Calculated properties

## a-GeSe2, reaction Ge-Se + HCl → Ge-Cl + H-Se of one molecule with one Ge-Se bond, product state for one 2.5 Å Ge–Se bond chosen for a low-energy transition state, attacked Ge bonded to 3 Se, leaving Se bonded to 2 Ge with a bond angle of 93°
r2SCAN+rVV10 results
remark: a learned potential made the glass
Ge(attacked)–Se(leaving) distance: 3.42 Å
internuclear distance r between the attacked germanium and the chlorine of the attacking molecule: 2.31 Å
separation between the incoming molecule's Cl and the transferred H: 2.24 Å
distance of the transferred hydrogen atom from the leaving selenium atom: 1.49 Å